Calculated properties

the gas-phase reaction MoH2Cp2 + Si(OCH3)(OSiH3)3 → MoH(OSi(OSiH3)3)Cp2 + CH4, second reactant: a molecular model of a methoxy group; surface modeled: silica by ωB97X-D3(BJ) -> Mo–H interatomic distance for the bond that reacts in the first reactant 1.67 Å, Mayer bond index for the Mo-H bond that reacts in the first reactant 0.84, Hirshfeld charge of Mo in the first reactant 0.35 e, second reactant's reacting C–O bond length 1.42 Å, C–O Mayer bond order in the second reactant (reacting bond) 0.87, Hirshfeld charge of the carbon atom in the second reactant -0.02 e
indium gallium zinc oxide (space group P2/m), vacancy–tungsten defect pair (V_Ga–W_In), with an ordered cation distribution, In sublattice site surrounded by 6 O at 2.19 Å on average, net spin moment 0 μB when the charge is 0 and 1 μB when it is -1, in a metastable geometry when it is 0 by HISS (remark: the same atoms are lower as another defect) -> offset ΔQ of the potential energy curve minima for charge states 0 and -1 3.22 amu^½ Å, largest atomic displacement between the 0 and -1 charge states 0.18 Å
aluminium arsenide (space group F-43m), As knock-on, 4-fold coordinated by Al, 144 atoms in the cell, 0 K, knock-on direction ≈3° from [-1-1-1] and 3° from an outward bond vector, Al atom 2.5 Å ahead and 0.1 Å off that line by r2SCAN molecular dynamics (remark: not checked against measurements; from the kinematics of one head-on collision with a free atom) -> kinematic threshold energy E_th of incident H ions for any lasting lattice damage 218 eV, kinematic threshold energy E_th of incident He ions for any lasting lattice damage 59.2 eV, kinematic threshold energy E_th of incident B ions for any lasting lattice damage 25.9 eV, kinematic threshold energy E_th of incident F ions for any lasting lattice damage 17.7 eV, kinematic threshold energy E_th of incident Ar ions for any lasting lattice damage 12.6 eV, kinematic threshold energy E_th of incident As ions for any lasting lattice damage 11.4 eV
amorphous HfO2 film on amorphous In2O3, O atom (bonded to 1 H at 0.97 Å and 2 In at 2.10 to 2.22 Å; bonded to the added H; 5.8 Å into the amorphous In2O3 from the interface) at an O vacancy with added 2 H (charge +4; 5.2 Å into the amorphous In2O3 from the interface) in a stack by HSE06 ΔSCF (remark: atoms' shifts narrowly missed their lab check; one small model of the interface; includes a wider rearrangement of the stack; an unsure alignment; the passivant doesn't stay bonded at the defect) -> E_B − ⟨E_B⟩ for O 1s (average taken inside the amorphous In2O3 without the defect) 1.89 eV